| crystal | space group | case | functional | volume per atom [Å3/atom] |
|---|---|---|---|---|
| Cu2GeS3 | Imm2 | +1% biaxial strain in the (001) plane | r2SCAN meta-GGA | 18.4 |
| Y2FeC | Immm | -0.5% biaxial strain in the (001) plane | SOGGA | 19.9 |
| Mn3Fe2Co2 | Fmmm, No. 69 | at 6 GPa | SevenNet-l3i5 (machine-learned potential) | 11.1 |
| MgV2O2F8 | C2/m | at 1 GPa | rev-vdW-DF2 | 13.7 |